Calculated properties

## dangling Si bond with mixed Si2O back-bonding and added H, near the interface of Hf0.5Zr0.5O2/SiO2 on Si(001), depth 0.6 Å in the Si, upper (001) face against SiO2, interface 1
r2SCAN results
remark: one site in one model; a lower structure may be missing; the same calculation in HSE06 missed its lab check
passivation energy relative to H2 molecules (negative if exothermic) with the Fermi level at Si midgap: -1.21 eV

## P on Si's site with added H near the interface of nitrided SiO2 on the polar faces of 4H-SiC, depth 3.3 Å into 4H-SiC measured from interface 1, the (0001) Si face of 4H-SiC facing nitrided SiO2
r2SCAN results
remark: one site in one model; the passivant doesn't stay bonded at the defect; not checked against measurements
passivation reaction energy referenced to H2 molecules, with the Fermi level at midgap of 4H-SiC (negative = exothermic): 1.30 eV

## missing O atom with 2 H atoms added, near the boundary of monoclinic HfO2(001) on amorphous SiO2, 0.7 Å inside the m-HfO2 layer, measured from interface 1
HSE06 results
remark: one site in one model; not checked against measurements
passivation reaction energy (negative if exothermic) exchanging atoms with H2 molecules (Fermi level at mid-gap of monoclinic HfO2): -0.38 eV

## boron substituting for silicon with added hydrogen close to the interface between SiO2 and Si(001), d_int = 7.8 Å (in Si, from interface #1)
HSE06 results
remark: one site in one model; not checked against measurements
passivation energy relative to H2 molecules (negative if exothermic) with the Fermi level at Si midgap: 0.51 eV

## •N≡Al2Ga dangling bond with an added H, near the interface of Si3N4 on polar-face Al0.25Ga0.75N, at a depth of 1.0 Å in Al0.25Ga0.75N, measured from interface 2 between its N face (000-1) and Si3N4
HSE06 results
remark: one site in one model; a lower structure may be missing; not checked against measurements
defect passivation energy with a reservoir of H2 molecules and a mid-gap Fermi level in Al0.25Ga0.75N (negative for an exothermic reaction): -2.15 eV

## oxygen vacancy with incorporated hydrogen near the interface between amorphous La2O3 and the amorphous SiO2 beneath it, depth in a-La2O3 = 0.5 Å, relative to interface 1
r2SCAN results
remark: one site in one model; not checked against measurements
reaction energy for defect passivation using H2 molecules as source or sink of atoms, Fermi level at the middle of the amorphous La2O3 band gap (exothermic negative): -1.22 eV

## C_O with added H near the a-HfO2/a-InGaZn4O7 interface, depth in a-InGaZn4O7 = 6.2 Å, relative to interface 1
r2SCAN results
remark: one site in one model; includes a wider rearrangement of the stack; an unsure charge correction; not checked against measurements
reaction energy for defect passivation using H2 molecules as source or sink of atoms, Fermi level at the middle of the amorphous InGaZn4O7 band gap (exothermic negative): -1.22 eV

## C on O's site with added H near the interface of amorphous Al2O3 on amorphous InGaZnO4, 6.9 Å into the amorphous InGaZnO4 from interface 1
r2SCAN results
remark: one site in one model; includes a wider rearrangement of the stack; an unsure charge correction; the passivant doesn't stay bonded at the defect; its depth differs with its charge; not checked against measurements
reaction energy for defect passivation using H2 molecules as source or sink of atoms, Fermi level at the middle of the amorphous InGaZnO4 band gap (exothermic negative): -1.64 eV

## C on N's site with added H near the interface of Al2O3 on GaN(0001), at a depth of 6.1 Å in GaN, measured from interface 2 between its N face (000-1) and Al2O3
r2SCAN results
remark: one site in one model; not checked against measurements
defect passivation energy with a reservoir of H2 molecules and a mid-gap Fermi level in GaN (negative for an exothermic reaction): -0.11 eV

## O vacancy with added H near the interface of HfO2/SiO2 on Si(001) (model 2), depth 0.0 Å in the Si, upper (001) face against SiO2, interface 1
HISS results
remark: one site in one model; not checked against measurements
passivation energy relative to H2 molecules (negative if exothermic) with the Fermi level at Si midgap: 0.45 eV

## Si vacancy decorated with 4 H near the a-SiO2/a-InGaZnO4 heterointerface, depth in a-SiO2 = 1.8 Å, relative to interface 1
HISS results
remark: one site in one model; includes a wider rearrangement of the stack; not checked against measurements
reaction energy for defect passivation using H2 molecules as source or sink of atoms, Fermi level at the middle of the amorphous InGaZnO4 band gap (exothermic negative): -8.94 eV

## an O dangling bond (backed by one Ge) with added H near the interface of GeO2 on Ge(110), 1.6 Å into the amorphous GeO2 from interface 1
HSE06 results
remark: one site in one model; the defect moves or rebonds away from this site; its rebonding leaves an atom further out short of a bond; a lower structure may be missing; not checked against measurements
passivation energy relative to H2 molecules (negative if exothermic) with the Fermi level at Ge midgap: -1.51 eV

## H-decorated V_O near the interface between amorphous Al2O3 and monolayer WSe2, depth in a-Al2O3 = 1.7 Å, relative to interface 1
HSE06+D3(BJ) results
remark: one site in one model; not checked against measurements
reaction energy for passivation exchanging atoms with gas-phase H2, Fermi level at mid-gap of monolayer WSe2, exothermic negative: -0.52 eV

## V_O + 2 H near the a-Al2O3/a-SiO2 interface, depth in a-Al2O3 = 1.2 Å, relative to interface 1
r2SCAN results
remark: one site in one model; includes a wider rearrangement of the stack; an unsure charge correction; a lower structure may be missing; not checked against measurements
reaction energy for defect passivation using H2 molecules as source or sink of atoms, Fermi level at the middle of the amorphous Al2O3 band gap (exothermic negative): 0.44 eV

## Sn_Ga with added H near the a-HfO2/a-InGaZnO4 interface, depth in a-InGaZnO4 = 2.4 Å, relative to interface 2
HSE06 results
remark: one site in one model; not checked against measurements
reaction energy for defect passivation using H2 molecules as source or sink of atoms, Fermi level at the middle of the amorphous InGaZnO4 band gap (exothermic negative): -1.81 eV

## Ga DB (N_3 back-bonds) with added H near the HfO2/GaN(0001) interface, at a depth of 0.7 Å in GaN, measured from interface 1 between its Ga face (0001) and HfO2
HISS results
remark: one site in one model; a lower structure may be missing; not checked against measurements
defect passivation energy with a reservoir of H2 molecules and a mid-gap Fermi level in GaN (negative for an exothermic reaction): 0.00 eV